BEEF-vdW predicts that Co$_{2}$GaAl in P4/mmm has a mean density of states in a window of roughly ±0.2 eV centred on E$_{F}$ of 0.634 states/eV per atom, a mean Fermi speed of 2.343 10⁵ m/s, a direction-averaged Drude plasma frequency of 3.905 eV, an intraband plasma frequency ω$_{p}$ (E ∥ ab) of 4.046 eV, a c-axis Drude plasma frequency of 3.607 eV and a ρ$_{0λ}$ averaged over transport directions of 16.03 10⁻¹⁶ Ω m². DFT (PBEsol) predicts that Na2ZrAs2 in P-3m1 has a mean density of states in a window of roughly ±0.2 eV centred on E$_{F}$ of 0.146 states/eV per atom. DFT (r2SCAN) gives NbNi$_{6}$Sn in P4/mmm a mean density of states in a window of roughly ±0.2 eV centred on E$_{F}$ of 0.579 states/eV per atom. hybrid DFT (HSE06) predicts that In$_{3}$BN$_{2}$P$_{2}$ in P$\bar{4}$m2 ((001) in-plane biaxial strain of +0.75%) has a mean density of states in a window of roughly ±0.2 eV centred on E$_{F}$ of 0.050 states/eV per atom, an E$_{strain}$ of 0.959 meV/atom and a mean in-plane normal stress in the tension-positive convention of 1.242 GPa. hybrid DFT (HSE06) predicts that Au4CuSi in Cmmm has a mean density of states in a window of roughly ±0.2 eV centred on E$_{F}$ of 0.261 states/eV per atom. PBEsol+SOC predicts that Si$_{3}$Ge$_{2}$Sn in P3m1 (uniaxial strain ∥ [0001]: -2.4%) has a mean density of states in a window of roughly ±0.2 eV centred on E$_{F}$ of 0.078 states/eV per atom. SOGGA predicts that YMgPd$_{6}$ in P4/mmm (using the CaMgPd$_{6}$ cell parameters) has a mean density of states in a window of roughly ±0.2 eV centred on E$_{F}$ of 0.924 states/eV per atom. r2SCAN+D3(BJ) gives Si$_{2}$CGe in P6$_{3}$mc ((0001) in-plane biaxial strain of -0.75%) a mean density of states in a window of roughly ±0.2 eV centred on E$_{F}$ of 0.160 states/eV per atom, an E$_{strain}$ of 1.227 meV/atom and a mean in-plane normal stress in the tension-positive convention of -1.741 GPa. LDA+SOC gives ZrCuAl$_{2}$ in P4/mmm a mean density of states in a window of roughly ±0.2 eV centred on E$_{F}$ of 0.399 states/eV per atom. hybrid DFT (HSE06) gives Sc$_{2}$ZnAl$_{3}$ in R$\bar{3}$m a mean density of states in a window of roughly ±0.2 eV centred on E$_{F}$ of 0.543 states/eV per atom, a Voigt–Reuss–Hill shear modulus of 67.82 GPa, a Hill Young's modulus E$_{H}$ of 162.7 GPa, a single-crystal elastic constant C11 of 181.3 GPa, a single-crystal elastic constant C12 of 43.03 GPa and a single-crystal elastic constant C13 of 44.63 GPa. AM05 gives Pd$_{2}$B in C2/m a mean density of states in a window of roughly ±0.2 eV centred on E$_{F}$ of 0.363 states/eV per atom. WC predicts that Mg$_{6}$Ga$_{2}$N in Fm$\bar{3}$m has a mean density of states in a window of roughly ±0.2 eV centred on E$_{F}$ of 0.439 states/eV per atom. DFT (PBEsol) predicts that BaMgSi3 in I-4m2 has a mean density of states in a window of roughly ±0.2 eV centred on E$_{F}$ of 0.333 states/eV per atom, a direction-averaged Drude plasma frequency of 4.424 eV, an intraband plasma frequency ω$_{p}$ (E ∥ ab) of 4.426 eV, a c-axis Drude plasma frequency of 4.420 eV, a ρ$_{0λ}$ averaged over transport directions of 18.93 10⁻¹⁶ Ω m² and a ρ$_{0λ}$ within the basal plane of 18.61 10⁻¹⁶ Ω m². HSEsol predicts that BaSrIrGa in R3m has a mean density of states in a window of roughly ±0.2 eV centred on E$_{F}$ of 0.653 states/eV per atom and a mean Fermi speed of 3.270 10⁵ m/s. hybrid DFT (HSE06) gives Sr$_{2}$Cu$_{2}$Zn in Immm a mean density of states in a window of roughly ±0.2 eV centred on E$_{F}$ of 0.457 states/eV per atom. DFT (PBEsol) predicts that LaRhAl$_{4}$Si$_{2}$ in P4/mmm (using the SrRhAl$_{4}$Si$_{2}$ cell parameters) has a mean density of states in a window of roughly ±0.2 eV centred on E$_{F}$ of 0.316 states/eV per atom.